Computed values

compound  space group  system  theory  remark  result
zincblende gallium monoarsenide  F-43m  Ti<sub>i</sub> migration, path: the lowest for long-range travel, charge +2  DFT-PBEsol  the same calculation in r2SCAN missed its lab check  lowest eigenvalue of the saddle-point elastic dipole tensor relative to the orientation-averaged ground state (positive for lattice expansion) 3.9 eV; intermediate principal component of the activation elastic dipole, saddle point minus orientation-averaged ground state (positive if it expands the crystal) 5.5 eV; ΔP<sub>max</sub>, largest principal elastic dipole of the transition state after subtracting the orientation-averaged ground-state dipole (positive for dilatation of the crystal) 5.8 eV
Sn at the coincidence interface of Cu(111) with Si-terminated 3C-SiC(111)  -  one solute atom per 0.72 nm², matched at 13:9 surface cells, rotated by 13.9°, SiC strained by -1.4% and -1.4%  RPBE  the same calculation in r2SCAN missed its lab check; an idealized interface, with no sites tried inside the SiC; the conductor would break within itself first; includes a transfer of charge that parted faces wouldn't have  change in Griffith work of interfacial separation per solute atom (Rice-Wang, negative if embrittling), solute on the SiC fracture surface -1.63 eV
otherwise hydrogen-terminated Si(001) 2x1 surface whose outermost substrate layer is Ge  -  reaction AsHC(CH3)3* → AsH2* + CH2C(CH3)2(g) (β-hydride elimination; the group's β H atom goes to the As atom that bore the alkyl) at the two atoms of one dimer (Ge-AsHC(CH3)3 and Ge-H), 2.36 nm² cell  r²SCAN+rVV10  not checked against measurements  reaction energy ΔE<sub>r</sub> to the isolated products 1.17 eV; ΔE<sub>rxn</sub> (adsorbed products, before desorption) 0.98 eV; energy of desorption of the gaseous product 0.19 eV
trigonal divanadium nitride (V<sub>2</sub>N)  P-31m  vacancy-mediated aluminum diffusion, on V's site, paired with a vacancy of V  optB86b-vdW on r²SCAN geometries  not checked against measurements  binding energy of the solute–vacancy pair (positive values mean binding) 0.15 eV
elementary step CH<sub>2</sub>CCHC(CH<sub>2</sub>)O* + * → CH<sub>2</sub>C(O)CHCCH* + H* on Mo(110)  -  -  RPBE//rev-vdW-DF2  not checked against measurements  reaction energy with each species adsorbed separately -0.78 eV
Y_ad on free-standing ML 2H-MoTe<sub>2</sub>  -  -  DFT-HSE06  the defect holds the carrier little better than the perfect sheet does; a charge is only barely stable; such values missed their lab check  (0/−1) thermodynamic transition level above the valence band edge 1.47 eV; (0/−1) thermodynamic transition level below the conduction band edge 0.10 eV; ε(0/-1) − E<sub>vac</sub> -3.74 eV
layered h-ZnO (constrained flat) with 25% Mg on the cation sublattice and the dopants restricted to every other c-plane  -  stress-free, Zn36Mg12O48 cell  r²SCAN+rVV10  not checked against measurements  energy referenced to the wurtzite polymorph 58.7 meV per formula unit
gaseous GeCl3(NHMe)  -  name: trichloro(methylamino)germane  B2GP-PLYP-D3(BJ)//ωB97X-D3(BJ)  not checked against measurements  vertical ionization energy 9.86 eV; first adiabatic ionization energy 9.05 eV; EA_adiab 1.38 eV; anion VDE 3.21 eV
gallium and tantalum co-doped tetragonal-phase HfO<sub>2</sub> (P42/nmc), at 12.5% and 12.5% of cation sites, respectively  -  stress-free, one quasi-random Hf24Ga4Ta4O64 cell  DFT-PBEsol  not checked against measurements; the tetragonal cell is distorted, and is tetragonal only on average  shortest cell edge in the pseudocubic setting 5.010 Å; intermediate-length cell edge in the pseudocubic setting 5.014 Å; largest pseudocubic lattice parameter 5.261 Å
gas-phase reaction Hf(OH)(OMe)3 → Hf(OMe)3 + OH  -  -  a collision-limit estimate on ωB97M(2)//PBE0-D3(BJ)  not checked against measurements  log10 of an upper bound on the high-pressure rate constant in s⁻¹ at 200 °C -40.6; log10 of an upper bound on the high-pressure rate constant in s⁻¹ at 300 °C -30.3; log10 of an upper bound on the high-pressure rate constant in s⁻¹ at 400 °C -23.1
amorphous InGaZnO4 (cooled at 3 K/ps)  -  O atom (bonded to 1 In and 2 Ga; to 2 In and 1 Ga without the defect; 2.84 Å from the defect) at interstitial H (charge -1; as H on metal; nearest metals In at 1.8 Å, Ga at 2.1 Å, Ga at 2.6 Å, Ga at 2.8 Å and Ga at 2.8 Å)  DFT-r2SCAN  not checked against measurements; a learned potential made the glass; usually not the lowest form at this charge; includes a lasting rearrangement of the glass; without the cell's charged background, about 0.2 eV higher per unit of positive charge; with the core hole its sign may differ  O 1s binding energy shift in the initial-state approximation, relative to the O mean in the pristine film -0.42 eV; ΔE<sub>B</sub>(O 1s, initial state) with respect to the same site in the defect-free cell -0.11 eV
cubic gallium monophosphide  -  silicon replacing gallium, charge +1, no free-carrier scattering, 1e20 defects/cm³  PBEsol (partly with r²SCAN force constants) + T-matrix and Boltzmann transport  the same calculation in r2SCAN missed its lab check on dopants that give free carriers  lattice thermal conductivity at 300 K with defect scattering from the mass difference only 72.4 W m⁻¹ K⁻¹
dissociation of adsorbed N<sub>2</sub>H<sub>4</sub> into adsorbed NH<sub>2</sub>NH and H on NH-precovered Rh(211) (9.4 NH per nm²)  -  1.07 nm² cell  optB88-vdW//rev-vdW-DF2  not checked against measurements  reaction energy with each species adsorbed separately -0.10 eV
diamond cubic elemental silicon  Fd-3m  sulfur–vacancy pair, charge +1, spin 1/2, about Cs symmetry, nucleus: Si with 4 Si at 2.35 to 2.36 Å, 3.81 Å from the atom with the most spin  DFT-HSE06  the isotropic part lacks core polarization  A<sub>iso</sub>(²⁹Si) -25.7 MHz; anisotropic ²⁹Si hyperfine constant b (A∥ = a + 2b) -4.77 MHz
MoS<sub>2</sub>/Al<sub>2</sub>Se<sub>3</sub> heterobilayer with polar α-In<sub>2</sub>Se<sub>3</sub>-type Al<sub>2</sub>Se<sub>3</sub>  -  2×2 on √3×√3 cells, rotated by 30°, the polar layer strained to fit, the polar layer's dipole towards MoS2, which lies on its fourfold side  HSE06 on r²SCAN+rVV10 geometries  not checked against measurements  valence band maximum relative to the vacuum above (at 0.29 of the way from Γ to K in the supercell's folded zone) -4.938 eV; contribution of layer 1 from the bottom to the valence band maximum 100 %; contribution of layer 2 from the bottom to the valence band maximum 0.00 %; conduction band minimum relative to the vacuum above (at K in the supercell's folded zone) -4.211 eV; layer 1 character of the conduction-band minimum (bottom layer = 1) 0.00 %; layer 2 character of the conduction-band minimum (bottom layer = 1) 100 %
4H-carborundum  P6<sub>3</sub>mc  antimony replacing carbon, on the 2b site with 4 Si neighbours at a mean 1.88 Å  DFT-r2SCAN  -  r<sub>min</sub>(Sb–Si), charge state q = +1 2.30 Å; off-center displacement of Sb (charge state +1) 0.01 Å; r<sub>min</sub>(Sb–Si), charge state q = 0 2.32 Å; off-center displacement of Sb (charge state 0) 0.04 Å
N on O's site in amorphous In-Ga-Zn oxide (In:Ga:Zn = 2:3:1)  -  at an O site originally bonded to Ga at 1.86 Å, In at 2.05 Å, Ga at 2.23 Å, Fermi level at the conduction band minimum, against ½N2 and ½O2  HSE06 (relaxed in HSE06)  a learned potential made the glass; not checked against measurements, and a related check on crystals missed; one site in one model; may include the glass's own relaxation  energy of formation for charge state +1 5.13 eV; energy of formation for charge state 0 4.50 eV; energy of formation for charge state -1 3.33 eV
Cu(111) (clean surface)  -  RuO4 adsorbed on a full inhibitor layer of acetylacetone (enol) (bound by Hacac → C5H7O2* + ½ H2; 2.7 per nm²), 1.48 nm² cell  r²SCAN+rVV10  not checked against measurements; the inhibitors move aside, over an unknown barrier  ΔE<sub>ads</sub> for the molecularly adsorbed state (negative = stable) -4.05 eV
reaction cyclo[C(CH3)(NCH3)N(CH3)Si]* → SiN(C(CH3)(NCH3))(CH3)* on Ru(10-11)  -  -  RPBE//rev-vdW-DF2  a pose with a barely broken bond is lower; DFT didn't follow the whole path  activation energy from the adsorbed reactant 0.62 eV
alpha-aluminum(III) oxide  -  silver replacing aluminum, with the pure elements as reservoirs  rev-vdW-DF2 with HSE06 band edges  not checked against measurements  ΔH<sub>f</sub> (E<sub>F</sub> = E<sub>VBM</sub> + E<sub>g</sub>/2) 9.10 eV; most stable charge state with the Fermi level at midgap -2 e
lithium- and niobium-codoped wurtzite GaN, with 12.5% and 12.5% of cation sites occupied, respectively  -  stress-free, one quasi-random Ga36Li6Nb6N48 cell  DFT-r2SCAN  the same calculation in r2SCAN+rVV10 missed its lab check; the gap is narrow, which makes responses unsure  ε<sub>∞</sub> perpendicular to c 6.28; ion-clamped dielectric constant parallel to c 6.72
gaseous RhI(CO)3  -  name: tricarbonyliodorhodium  r²SCAN-D4//ωB97X-D3(BJ)  not checked against measurements; probably a little low, as the bonds to iodine come out too short  vertical electron affinity EA_v 1.40 eV; anion VDE 2.66 eV
gas-phase dissociation SiH2(SMe)⁺ → SiH(SMe)⁺ + H  -  -  ωB97M-V//ωB97X-D3(BJ)  not checked against measurements  0 K dissociation energy 3.77 eV
the gas-phase dissociative ionization e⁻ + CCl3Br → CCl2Br⁺ + Cl + 2 e⁻  -  -  CCSD(T)//ωB97X-D3(BJ)  -  reaction threshold energy from thermochemistry at 0 K 10.88 eV